Calculated properties

According to r2SCAN+rVV10, an O atom (in C2H4O; bonded to C, and to Si of the surface) of reacted MeCHO (inserted into a surface Si-Si bond) on Si(100)-2×1 surface saturated with H–Si–Si–OH dimers, all oriented the same way within a row (coverage 0.85 per nm²) (remark: other products may be lower) has a d(O–C) of 1.43 Å, an adsorbate–substrate bond distance d(O–Si) of 1.64 Å and a height along the surface normal, measured from the adsorbate-free slab's topmost heavy atom of -0.4 Å.
At the r2SCAN+rVV10 level, an O atom (in C4H8O; bonded to C, and to Si of the surface) of reacted butanal (turned into C5H11O (with CH3 from the slab, on Si)) on (101) face of alpha-cristobalite SiO2 with 2.4 O-bound trimethylsilyl groups and 2.4 OH groups per square nanometre (coverage 0.61 per nm²) (remark: one of several forms of this termination; other products may be lower) shows a d(O–C) of 1.43 Å, an adsorbate–substrate bond distance d(O–Si) of 1.64 Å and a height along the surface normal, measured from the adsorbate-free slab's topmost heavy atom of -0.3 Å.
According to r2SCAN+rVV10, an O atom (in C6H15O3Si; bonded to C and Si, and to Ir of the surface) of reacted Si(OEt)4 (split into C6H15O3Si (on Ir and O) and C2H5O (on Ir)) on Ir(111) with one fcc-bound O atom per four top-layer Ir atoms (2×2 periodicity) (coverage 0.98 per nm²) (remark: other products may be lower) has a d(O–C) of 1.45 Å, a d(O–Si) of 1.70 Å, an adsorbate–substrate bond distance d(O–Ir) of 2.20 Å and a height along the surface normal, measured from the adsorbate-free slab's topmost heavy atom of 1.0 Å.
At the r2SCAN+rVV10 level, an O atom (in C2F3O2; bonded to C, and to Al of the surface) of reacted CF3COOH (split into C2F3O2 (on Al) and H (on O)) on amorphous Al2O3 with 7.2 OH groups/nm² (coverage 0.90 per nm²) (remark: one small patch, and a learned potential made the glass; the surface is metastable, as it has a lower form; other products may be lower) shows a d(O–C) of 1.26 Å, an adsorbate–substrate bond distance d(O–Al) of 1.87 Å and a height along the surface normal, measured from the adsorbate-free slab's topmost heavy atom of 0.0 Å.
At the r2SCAN+rVV10 level, an O atom (bonded to C) of intact adsorbed CO on Ru(0001) with one hcp-bound O atom per four top-layer Ru atoms (2×2 periodicity) (coverage 0.99 per nm²) shows a d(O–C) of 1.15 Å and a height along the surface normal, measured from the adsorbate-free slab's topmost heavy atom of 1.9 Å.
At the r2SCAN+rVV10 level, an O atom (bonded to C, and to Al and Ru of the surface) of intact adsorbed HCOOH on bare, unpassivated (110) RuAl (coverage 1.00 per nm²) (remark: at best metastable, as a reacted form is lower) shows a d(O–C) of 1.35 Å, an adsorbate–substrate bond distance d(O–Al) of 1.93 Å, an adsorbate–substrate bond distance d(O–Ru) of 2.23 Å and a height along the surface normal, measured from the adsorbate-free slab's topmost heavy atom of 1.6 Å.
At the r2SCAN+rVV10 level, an O atom (bonded to C, and to 2 Mo of the surface) of intact adsorbed CO2 on Mo(110)-(2×1) with 0.5 ML of O in threefold hollow sites (coverage 0.89 per nm²) shows a d(O–C) of 1.35 Å, a distance from O to the nearest surface Mo atom of 2.16 Å, a longest adsorbate–surface O–Mo bond of 2.19 Å and a height along the surface normal, measured from the adsorbate-free slab's topmost heavy atom of 0.6 Å.
According to r2SCAN+rVV10, an O atom (in C2H3O2; bonded to C; accepting an H bond from N) of reacted acetic acid (split into C2H3O2 (on Hf) and H (on N)) on aminated monoclinic HfO2(001), with 3.8 bridging NH2 and 3.8 bridging OH per nm² (coverage 0.95 per nm²) (remark: the surface is metastable, as it has a lower form; other products may be lower) has a d(O–C) of 1.22 Å, a H···A contact length of the accepted hydrogen bond (D = N) of 1.83 Å and a height along the surface normal, measured from the adsorbate-free slab's topmost heavy atom of 2.0 Å.
At the r2SCAN+rVV10 level, an O atom (in C5O5W; bonded to C and W) of the adsorbed product of the step W(CO)5* → W(CO)4* + CO* (earlier: W(CO)6 dissociates at its bond to CO) on pristine Rh(111) (coverage 1.01 per nm²) (remark: the product may have lower forms) shows a d(O–C) of 1.24 Å, a d(O–W) of 2.32 Å and a height along the surface normal, measured from the adsorbate-free slab's topmost heavy atom of 2.6 Å.
At the r2SCAN+rVV10 level, an O atom (bonded to C and 2 Al; one of 2 alike) of gaseous isopropoxodimethylaluminium dimer ([AlMe2(OiPr)]2) (isolated molecule) shows a d(O–C) of 1.44 Å and a d(O–Al) of 1.85 Å.
At the r2SCAN+rVV10 level, an O atom (in C5H8O2; bonded to C, and to Si of the surface; accepting an H bond from O) of reacted acetylacetone (enol) (inserted into a surface Ge-Si bond) on Si0.5Ge0.5(100), with OH on each dimer's Si and H on its Ge, on alternate sides of the row (coverage 0.82 per nm²) (remark: one random arrangement of the alloy; other products may be lower) shows a d(O–C) of 1.44 Å, an adsorbate–substrate bond distance d(O–Si) of 1.65 Å, a H···A contact length of the accepted hydrogen bond (D = O) of 1.79 Å and a height along the surface normal, measured from the adsorbate-free slab's topmost heavy atom of -0.2 Å.
At the r2SCAN+rVV10 level, an O atom (in C5MoO5; bonded to C; one of 3 alike) of reacted Mo(CO)6 (split into C5MoO5 (on W) and CO (on W)) on bare W(110) (coverage 0.88 per nm²) (remark: other products may be lower) shows a d(O–C) of 1.14 Å and a height along the surface normal, measured from the adsorbate-free slab's topmost heavy atom of 3.5 Å.
According to r2SCAN+rVV10, an O atom (in C2H5O; bonded to C, and to Al of the surface) of reacted EtOH (split into C2H5O (on Al) and H (on N)) on bare, unpassivated (10-10) AlN (coverage 1.08 per nm²) (remark: other products may be lower) has a d(O–C) of 1.40 Å, an adsorbate–substrate bond distance d(O–Al) of 1.72 Å and a height along the surface normal, measured from the adsorbate-free slab's topmost heavy atom of 1.8 Å.
At the r2SCAN+rVV10 level, an O atom (in C2F3O2, which has no bond to the surface; bonded to C; accepting an H bond from N; one of 2 alike) of reacted CF3COOH (split into C2F3O2 (with no bond to the surface) and H (on N)) on (0001) face of beta-Si3N4 bearing 6.0 NH2 and 6.0 NH species per square nanometre (coverage 0.67 per nm²) (remark: other products may be lower) shows a d(O–C) of 1.23 Å, a H···A contact length of the accepted hydrogen bond (D = N) of 1.95 Å and a height along the surface normal, measured from the adsorbate-free slab's topmost heavy atom of 1.7 Å.
At the r2SCAN+rVV10 level, an O atom (in C5H7O2; bonded to C, and to Ga of the surface; one of 2 alike) of reacted acetylacetone (enol) (split into C5H7O2 (on Ga) and H (on N)) on bare, unpassivated (10-10) GaN (coverage 1.01 per nm²) (remark: other products may be lower) shows a d(O–C) of 1.27 Å, an adsorbate–substrate bond distance d(O–Ga) of 1.90 Å and a height along the surface normal, measured from the adsorbate-free slab's topmost heavy atom of 1.8 Å.
At the r2SCAN+rVV10 level, an O atom (bonded to C and Zr; one of 4 alike) of gaseous tetramethoxozirconium (Zr(OMe)4) (isolated molecule) shows a d(O–C) of 1.39 Å and a d(O–Zr) of 1.93 Å.
According to r2SCAN+rVV10, an O atom (bonded to C, and to Ti of the surface) of intact adsorbed CF3COOH on bare TiN(100) (coverage 0.86 per nm²) (remark: at best metastable, as a reacted form is lower) has a d(O–C) of 1.32 Å, an adsorbate–substrate bond distance d(O–Ti) of 2.03 Å and a height along the surface normal, measured from the adsorbate-free slab's topmost heavy atom of 1.9 Å.